DFT results

PET-OMat-S (machine-learned potential) gives ordered Mg$_{0.75}$Zn$_{0.25}$O [C2/m] ((001) plane strained biaxially by +1.5%) (remark: without LO-TO splitting) a maximum zone-center phonon frequency (no LO-TO splitting) of 527 cm⁻¹.
r²SCAN predicts that ordered Tl$_{3}$Si$_{0.5}$Ge$_{0.5}$F$_{7}$ [Cmmm] (external pressure of 6 GPa) has a direction-averaged hole mass m$_{h}$ (harmonic mean) of 1.048 m0.
HSE06@PBE gives AlBNAs [R3m] ((10$\bar{1}$0) plane strained biaxially by -0.75%) a theoretical lowest direct bandgap of 1.424 eV.
GGA-PBE predicts that MgZn5S6 [Cm] (at 4 GPa) has a cell volume per atom of 19.6 Å³ per atom.
GGA-PBE gives Bi2RuFeO6 [R3] a heat of formation of -1.06 eV/atom.
GGA-PBE gives SrIn$_{2}$Ag [P4/mmm] (+3% axial strain along [100] at fixed cross-section) (remark: doubtful) an E$_{strained}$ − E$_{unstrained}$ of 4.240 meV/atom.
PET-OMat-S (machine-learned potential) gives CeTi [R$\bar{3}$m] a C$_{11}$ of 102.2 GPa, a C$_{12}$ of 13.13 GPa, a C$_{13}$ of 53.30 GPa, a C$_{33}$ of 90.33 GPa and a C$_{44}$ of 3.28 GPa.
GGA-PBE gives t-zirconium oxide (under biaxial strain of -4.5% in the (100) plane, other dimensions fixed) an E$_{strained}$ − E$_{unstrained}$ of 62.23 meV/atom and a mean in-plane stress σ$_{∥}$ (positive = tensile) of -21.13 GPa.
SevenNet-0 (machine-learned potential) predicts that ThIr$_{2}$Si$_{2}$ [P4/nmm] ((001) plane strained biaxially by -1.5%) has an E$_{strained}$ − E$_{unstrained}$ of 4.282 meV/atom and a mean in-plane stress σ$_{∥}$ (positive = tensile) of -2.674 GPa.
r²SCAN predicts that Th$_{2}$CeO$_{6}$ [Immm] ([001] axis strained uniaxially by +1.6%) (remark: doubtful) has a direction-averaged hole mass m$_{h}$ (harmonic mean) of 1.313 m0.
HSEsol gives S (sulphur) [Pbam] a theoretical bandgap energy of 0.00 eV. In experiments on S (Fddd), the band gap is 2.65 eV (direct).
GGA-PBEsol gives ordered AlP$_{0.8}$As$_{0.2}$ [Imm2] (-3% axial strain along [100] at fixed cross-section) a direction-averaged hole mass m$_{h}$ (harmonic mean) of 0.418 m0, an E$_{strained}$ − E$_{unstrained}$ of 9.479 meV/atom and a tension-positive uniaxial stress of -4.858 GPa.
r²SCAN predicts that SiO$_{2}$ (silicon dioxide) [Cc] ([100] axis strained uniaxially by -3%) (remark: doubtful) has a direction-averaged hole mass m$_{h}$ (harmonic mean) of 2.203 m0.
revPBE gives ZrCr$_{3}$N$_{4}$ [Cmmm] (remark: doubtful: it includes the strain energy of another functional's geometry) a heat of formation of -0.83 eV/atom.
GGA-PBE gives fluorite cadmium(II) fluoride a unit-cell edge length a of 5.491 angstrom, a mass density of 6.033 g cm⁻³, an average nearest-neighbor distance of 2.378 angstrom, a minimum first-shell coordination distance d$_{min}$ of Cd of 2.378 angstrom and a first-shell Cd bond distance (max.) of 2.378 angstrom. Measurements on it find a = 5.4 Å (fluorite, 298 K) and a density of 6.3 g/cm³ (298 K).
r²SCAN predicts that K2ZrMoO6 [P4/mmm] has a unit-cell edge length a of 4.040 angstrom, a lattice constant c of 8.143 angstrom, a mass density of 4.515 g cm⁻³, an average nearest-neighbor distance of 2.136 angstrom, a minimum first-shell coordination distance d$_{min}$ of O of 1.851 angstrom and a first-shell O bond distance (max.) of 2.020 angstrom.